When tetragonal CeCr4Al8 (I4/mmm, No. 139) is calculated with r2SCAN meta-GGA, the field gradient Vzz (Cr) is -3.09 ×10²¹ V/m², the field gradient's asymmetry (Cr) is 0.73, the quadrupole coupling size (Cr) is 11.2 MHz and the highest NQR line (Cr) is 6.08 MHz.
When orthorhombic CsTl4Br5 (Immm, No. 71) is calculated with r²SCAN+rVV10, the volume is 38.0 Å³ per atom.
When LaZn11Ge (C2/m) is calculated with r2SCAN meta-GGA, the interband ε2 (0.5 eV) is 82, the interband ε2 (0.75 eV) is 61, the interband ε2 (1 eV) is 57, the interband ε2 (1.25 eV) is 55, the interband ε2 (1.5 eV) is 49 and the interband ε2 (2 eV) is 37.
We ran r2SCAN meta-GGA on the 99Ru nuclear gamma resonance (NGR) spectrum of cubic YScRuPt (F-43m, No. 216) and found that its isomer shift against Ru metal (Ru) is -0.22 mm/s and its quadrupole coupling (Ru) is 0.00 mm/s.
When orthorhombic Zr2Cr3Si (Cmcm, No. 63) is calculated with r2SCAN meta-GGA, the states at the Fermi level is 0.69 per eV per atom.
When cubic MnPdCuGa (F-43m, No. 216) is calculated with r2SCAN meta-GGA, the absorption of a small sphere in water (400 to 700 nm) is 27 μm²/μm³ and the absorption of a small sphere in water (700 to 1350 nm) is 5.1 μm²/μm³.
We ran r²SCAN+rVV10 shifted to the HSE06 gap on monoclinic Al2Se2S (C2/m, No. 12) and found that its refractive index at 589 nm (at 11° from a) is 2.41, its refractive index at 589 nm (along b) is 2.50 and its refractive index at 589 nm (at 12° from c) is 2.57.
We ran r2SCAN meta-GGA on hexagonal Ti2Mn3Al (P6_3/mmc, No. 194) and found that its electrons per atom (filled shells, Ti 3d) is 2.9, its band centre from the Fermi level (filled shells, Ti 3d) is -1.30 eV, its electrons per atom (filled shells, Mn 3d) is 5.7, its band centre from the Fermi level (filled shells, Mn 3d) is -2.68 eV, its electrons per atom (filled shells, Al 3p) is 2.8 and its band centre from the Fermi level (filled shells, Al 3p) is -2.91 eV.
We ran r2SCAN meta-GGA on monoclinic LaFeAl11 (C2/m, No. 12) and found that its states at the Fermi level is 0.40 per eV per atom.
When Ba2AlSb2 (Ibam) is calculated with r²SCAN+rVV10, the states at the Fermi level per eV per atom of its element (Ba 5d) is 0.80, the states at the Fermi level per eV per atom of its element (Al 3p) is 0.14, the states at the Fermi level per eV per atom of its element (Sb 5s) is 0.015 and the states at the Fermi level per eV per atom of its element (Sb 5p) is 0.22.
When tetragonal HgGaAlTe4 (I-4, No. 82) is calculated with r²SCAN+rVV10 shifted to the HSE06 gap, the refractive index at long wavelengths is 2.97, the electronic permittivity is 8.83, the refractive index at 589 nm is 3.55, the birefringence at long wavelengths is 0.043, the birefringence at 589 nm is 0.020 and the onset of direct absorption at 1 per μm is 1.97 eV.
We ran r2SCAN meta-GGA on Ba3LuRu2O9 (P63/mmc) and found that its energy above hull is 0.0 meV/atom, its cohesive energy is 5.77 eV/atom and its density is 7.22 g/cm³.